DFT results

| Crystal | Space group | Theory | Cu-site bond distance averaged over the first neighbor shell [Å] |
|---|---|---|---|
| cupric selenide | C2/m, no. 12 | rVV10 | 2.415 |
| GaCu<sub>3</sub>Ca<sub>2</sub> | Cm, no. 8 | r2SCAN | 2.876 |
| AlCu<sub>3</sub>Sr<sub>2</sub> | Cm, no. 8 | PBEsol | 2.932 |